{"formula": "Li2In5", "sg": "C2/m", "case": "(31-1) surface", "xc": "r²SCAN", "E_surf [J/m2]": 0.45}
{"formula": "Ag2ZnSiO4", "sg": "Pc", "xc": "r²SCANh", "ΔEf [eV per atom]": -1.64}
{"formula": "BaSiO3", "sg": "I41/a", "xc": "HSE06", "calculated band gap Eg [eV]": 4.19}
{"formula": "CaZrN₂", "sg": "R-3m", "xc": "HSE06, with r²SCAN's spin-orbit correction", "calculated photodiode Eg [eV]": 1.38}
{"formula": "TmRh3C", "sg": "Pm-3m", "xc": "r²SCAN", "mass per unit volume [g/cm3]": 11.61, "energy relative to competing phases [meV/atom]": 30, "density of states at the Fermi level [per eV per atom]": 0.08}
{"formula": "Y₂ZrO₅", "sg": "Pnma", "xc": "a fit to the RPA's screening (on r²SCAN's bands)", "reciprocal screening length [Å⁻¹]": 1.48}
{"formula": "sillenite Bi₁₂TiO₂₀", "xc": "r²SCAN+rVV10", "B0 [GPa]": 67}
{"formula": "Y₄Al₄O₁₁", "sg": "P1", "xc": "HSE06", "calculated band gap Eg [eV]": 2.76}
{"formula": "CoSbTe", "sg": "P2/m", "experiment": "CoSbTe (marcasite type, Pnnm): density = 8.11 g/cm³ (298 K, X-ray density)", "xc": "r²SCAN+rVV10", "mass per unit volume [g/cm3]": 8.24, "energy relative to competing phases [meV/atom]": 41, "E_coh per atom [eV per atom]": 3.56, "density of states at the Fermi level [per eV per atom]": 0.22}
{"formula": "NdZnGa₃", "sg": "I4mm", "xc": "r²SCAN", "remark": "4f moments left out", "net spin moment [Bohr magnetons per atom]": 0.00}
{"formula": "La₅Bi₂O₁₂", "sg": "C2/m", "xc": "r²SCAN", "calculated band gap Eg [eV]": 0.00}
{"formula": "Ba3In2O6", "sg": "I4/mmm", "xc": "G0W0 from r²SCAN, with spin-orbit coupling where it matters, averaged at 300 K, over all directions", "mean effective mass of conduction electrons from one-shot GW [mₑ]": 0.356}